| Crystal | Symmetry | Functional | Remark | Polycrystalline shear modulus in the Voigt-Reuss-Hill approximation [GPa] | Polycrystalline Young's modulus (Hill) [GPa] | VRH Poisson's ratio | Longitudinal sound speed in the polycrystalline material [km/s] | v_t (polycrystal) [km/s] | Debye temperature from elastic wave velocities [K] |
|---|---|---|---|---|---|---|---|---|---|
| Pb₂Mn₂S₃Te | Pm, No. 6 | MACE-MPA-0 (machine-learned potential) | not the ground state | 5.55 | 15.80 | 0.424 | 2.799 | 1.018 | 112.0 |